Simulation summary

r²SCAN+rVV10 gives the W/o-HfO$_2$/W stack in short circuit ((001)-oriented Pca2_1 film, (110)-oriented metal) (8 cation planes thick, bcc W strained to fit the film, abrupt single-domain model, polarization counted from cubic fluorite, with 1/2 O added for each outermost cation at its top interface, polarized away from the top interface) (remark: not checked against measurements) an electric field in the film perpendicular to the interfaces (positive in the polarisation direction) of 1.8 MV/cm. r²SCAN+rVV10 predicts that a (001)-oriented polar orthorhombic Hf$_{0.5}$Zr$_{0.5}$O$_2$ film (space group Pca2_1) between two short-circuited TiC(110) electrodes (8 cation planes thick, ordered alloy, rock-salt TiC strained to fit the film, single domain, polarization counted from cubic fluorite) (remark: not checked against measurements; an electrode reconstructed; an interface reacted) has an electric field in the film perpendicular to the interfaces (positive in the polarisation direction) of -3.0 MV/cm. LDA on r²SCAN+rVV10 geometries predicts that the TiN/o-Hf$_{0.5}$Zr$_{0.5}$O$_2$/TiN stack in short circuit ((001)-oriented Pca2_1 film, Ti-terminated (111) electrodes) (8 cation planes thick, ordered alloy, rock-salt TiN strained to fit the film, abrupt single-domain model, polarization counted from cubic fluorite, with 1 O added for each outermost cation at its top interface, polarized away from the top interface) (remark: not checked against measurements; the film became distorted at an interface) has an electric field in the film perpendicular to the interfaces (positive in the polarisation direction) of -6.0 MV/cm. TASK on r²SCAN+rVV10 geometries predicts that the IrO$_2$/o-Hf$_{0.5}$Zr$_{0.5}$O$_2$/IrO$_2$ stack in short circuit ((001)-oriented Pca2_1 film, O-terminated (100) electrodes) (8 cation planes thick, ordered alloy, rutile IrO2 strained to fit the film, abrupt single-domain model, polarization counted from cubic fluorite, with 1 O added for each outermost cation at its top interface, polarized away from the top interface) (remark: not checked against measurements; the film became distorted at an interface) has an electric field in the film perpendicular to the interfaces (positive in the polarisation direction) of -12.3 MV/cm. TASK on r²SCAN+rVV10 geometries predicts that a shorted capacitor of wurtzite Al0.67Sc0.33N (0001) between Ti-ended TiN(111) electrodes (8 cation planes thick, ordered alloy with zigzag chains of the rarer cation, rock-salt TiN strained to fit the film, single domain, with 1/3 O added for each outermost cation at its top interface, polarized toward the top interface) (remark: not checked against measurements; the electrode is strained by up to 5.6%) has an electric field in the film perpendicular to the interfaces (positive in the polarisation direction) of 5.8 MV/cm. LDA on r²SCAN+rVV10 geometries gives a shorted capacitor of polar (Pca21) Hf0.5Zr0.5O2 (001) between O-ended RuO2(100) electrodes (8 cation planes thick, ordered alloy, rutile RuO2 strained to fit the film, abrupt single-domain model, polarization counted from cubic fluorite, with 1 O removed for each outermost cation at its top interface, polarized away from the top interface) (remark: not checked against measurements; an electrode reconstructed; sensitive to spin) an electric field in the film perpendicular to the interfaces (positive in the polarisation direction) of -2.4 MV/cm. PBEsol on r²SCAN+rVV10 geometries predicts that the TiN/o-ZrO$_2$/TiN stack in short circuit ((001)-oriented Pca2_1 film, Ti-terminated (111) electrodes) (8 cation planes thick, rock-salt TiN strained to fit the film, abrupt single-domain model, polarization counted from cubic fluorite, with 1/2 O removed for each outermost cation at its top interface, polarized away from the top interface) (remark: not checked against measurements) has an electric field in the film perpendicular to the interfaces (positive in the polarisation direction) of -0.8 MV/cm. LDA on r²SCAN+rVV10 geometries gives the Rh/o-Hf$_{0.5}$Zr$_{0.5}$O$_2$/Rh stack in short circuit ((001)-oriented Pca2_1 film, (110)-oriented metal) (8 cation planes in the ordered alloy film, lattice mismatch taken up by straining the fcc rhodium, sharp-interface monodomain model, polarization relative to the cubic fluorite parent) (remark: not checked against measurements) an electric field in the film perpendicular to the interfaces (positive in the polarisation direction) of 2.2 MV/cm.